First-principles data

1. Zn2Mn(PO4)2 (P-1): r2SCAN+U elastic constant (C11) 183 GPa, elastic constant (C12) 79.1 GPa, elastic constant (C13) 63.8 GPa, elastic constant (C22) 108 GPa, elastic constant (C23) 69.0 GPa, elastic constant (C33) 137 GPa
2. BaC2O4·2H2O (P2_1/c): r2SCAN+rVV10 elastic constant (C44) 17.8 GPa, elastic constant (C55) 16.9 GPa, elastic constant (C66) 15.9 GPa, elastic constant (C15) -6.0 GPa, elastic constant (C25) -7.2 GPa, elastic constant (C35) 3.7 GPa
3. MnP2O6 (C2/c): r2SCAN+U elastic constant (C44) 52.6 GPa, elastic constant (C55) 29.8 GPa, elastic constant (C66) 30.4 GPa, elastic constant (C15) 3.3 GPa, elastic constant (C25) -5.5 GPa, elastic constant (C35) -1.3 GPa
4. MnYSi2 (P2_1/m): r2SCAN meta-GGA elastic constant (C44) 84.7 GPa, elastic constant (C55) 50.2 GPa, elastic constant (C66) 73.3 GPa, elastic constant (C15) -9.8 GPa, elastic constant (C25) 7.9 GPa, elastic constant (C35) -9.8 GPa
5. PdLa3Si3 (C2/m): r2SCAN meta-GGA elastic constant (C11) 125 GPa, elastic constant (C12) 51.0 GPa, elastic constant (C13) 45.2 GPa, elastic constant (C22) 126 GPa, elastic constant (C23) 52.6 GPa, elastic constant (C33) 128 GPa
6. AgNO3 (R3m): r2SCAN meta-GGA elastic constant (C11) 85.8 GPa, elastic constant (C12) 63.7 GPa, elastic constant (C13) 21.6 GPa, elastic constant (C33) 45.8 GPa, elastic constant (C44) 2.7 GPa, elastic constant (C14) -4.1 GPa
7. Y3Cu4As4O2 (I4/mmm): r2SCAN meta-GGA elastic constant (C11) 172 GPa, elastic constant (C12) 69.0 GPa, elastic constant (C13) 68.8 GPa, elastic constant (C33) 114 GPa, elastic constant (C44) 34.6 GPa, elastic constant (C66) 47.9 GPa
8. In5IrCa (P4/mmm): r2SCAN meta-GGA elastic constant (C11) 129 GPa, elastic constant (C12) 34.2 GPa, elastic constant (C13) 46.3 GPa, elastic constant (C33) 100 GPa, elastic constant (C44) 37.4 GPa, elastic constant (C66) 29.1 GPa